{"compound": "Sr3Ti2SnO9", "space_group": "#123", "method": "DFT (PBEsol)", "calculated minimum direct energy gap [eV]": 2.200}
{"compound": "CdInAlO4", "space_group": "R3m", "method": "PBE+D3(BJ)", "cell volume per atom [A^3/atom]": 12.5}
{"compound": "SnCSi2O8", "space_group": "#156", "method": "DFT (PBE)", "m_e* [m₀]": 0.76}
{"compound": "WS3", "space_group": "#191", "system": "under 4 GPa", "method": "DFT (PBEsol)", "cell length a [Å]": 8.875, "c lattice constant [Å]": 4.576, "density [g cm⁻³]": 4.469, "mean NN distance [Å]": 2.295, "shortest distance between tungsten and a neighbouring atom [Å]": 2.288}
{"compound": "HfTa4C2N3", "space_group": "#160", "system": "under 8 GPa", "method": "PET-OMat-S (machine-learned potential)", "cell volume per atom [A^3/atom]": 10.9}
{"compound": "KInHf2Se6", "space_group": "Amm2", "method": "DFT (PBEsol)", "cell length a [Å]": 10.10, "b-axis length [Å]": 7.449, "c lattice constant [Å]": 7.447, "density [g cm⁻³]": 5.835, "mean NN distance [Å]": 2.690, "shortest bond length from In to its first coordination sphere [Å]": 2.706}
{"compound": "SrPbCl4", "space_group": "#129", "method": "PBEsol+D3(BJ)", "remark": "doubtful: it includes the strain energy of another functional's geometry", "enthalpy of formation [eV/atom]": -1.82}
{"compound": "WNi2Al", "space_group": "#225", "method": "DFT (PBEsol)", "cell volume per atom [A^3/atom]": 12.5}
{"compound": "CoGe", "space_group": "#221", "method": "DFT-LDA", "electronic density of states near the Fermi level (within about 0.2 eV) [states/eV per atom]": 0.939, "Fermi-surface average of v_F [10⁵ m/s]": 2.893, "spin polarization near the Fermi level [%]": -46.54, "maximum local spin moment [μB]": 0.561}
{"compound": "CsTlNb2O7", "space_group": "#123", "system": "under 2 GPa", "method": "DFT (PBEsol)", "calculated energy gap [eV]": 0.00}
{"compound": "PtAl4", "space_group": "#12", "system": "under 10 GPa", "method": "DFT (PBE)", "electronic density of states near the Fermi level (within about 0.2 eV) [states/eV per atom]": 0.302}
{"compound": "HfNiGe", "space_group": "#216", "system": "+2% isotropic strain within the (001) plane", "method": "DFT (PBE)", "strain energy E_s [meV atom⁻¹]": 10.68, "mean in-plane stress (negative in compression) [GPa]": 5.046}
{"compound": "Li2AuCl3", "space_group": "#164", "method": "PET-OMAD-S (machine-learned potential)", "lowest zone-center optical phonon frequency (negative if imaginary) [1/cm]": -84.20}
{"compound": "Re3B", "space_group": "#63", "system": "-1.5% [100] uniaxial strain", "method": "SCAN", "electronic density of states near the Fermi level (within about 0.2 eV) [states/eV per atom]": 0.494}
{"compound": "monoclinic GaAlO3", "method": "DFT (PBE)", "cell length a [Å]": 12.27, "b-axis length [Å]": 3.023, "c lattice constant [Å]": 5.761, "density [g cm⁻³]": 4.622, "mean NN distance [Å]": 1.820, "β angle of the conventional unit cell [°]": 103.4}
{"compound": "Ba2SrTi3O9", "space_group": "#65", "system": "-3.6% [010] uniaxial strain", "method": "HSE03", "calculated minimum direct energy gap [eV]": 2.959}